Simulation summary

BaNi$_{2}$Al$_{3}$(10-11) surface (space group P6/mmm, no. 191), no spin
functional: r2SCAN
remark: perhaps lowered by a distortion
surface energy γ: 0.66 J m-2

tetragonal PrIn2Bi (101) surface (space group P4/mmm, #123)
functional: r2SCAN
surface energy γ: 0.61 J m-2

ZrCu$_{2}$Cd(331) surface (space group Fm-3m, no. 225)
functional: r2SCAN
surface energy γ: 1.78 J m-2

Cr3Si-type Mo$_{3}$Si(321) surface
functional: r²SCAN+rVV10
surface energy γ: 3.28 J m-2

Sc$_{3}$Ge$_{2}$(211) surface (space group P4/mbm, no. 127)
functional: r2SCAN
surface energy γ: 1.32 J m-2

melilite-type Ba$_{2}$CoSi$_{2}$O$_{7}$(101) surface
functional: r2SCAN
surface energy γ: 0.87 J m-2

Ti$_{3}$TaN$_{2}$(10-1) surface (space group P2$_{1}$/m, no. 11)
functional: r2SCAN
surface energy γ: 2.71 J m-2

Mn$_{3}$Cu(111) surface (space group C2/m, no. 12)
functional: r2SCAN
surface energy γ: 1.55 J m-2

AgAsSe$_{3}$F$_{6}$(010) surface (space group C2/m, no. 12)
functional: r²SCAN+rVV10
surface energy γ: 0.20 J m-2

TiMnAs(20-21) surface (space group P-62m, no. 189)
functional: r²SCAN+rVV10
surface energy γ: 1.74 J m-2

CaAl2S4 (space group Imma), (110) surface
functional: r2SCAN
surface energy γ: 0.20 J m-2

Ca$_{2}$GaSnN(001) surface (space group P2$_{1}$/m, no. 11)
functional: r2SCAN
surface energy γ: 0.59 J m-2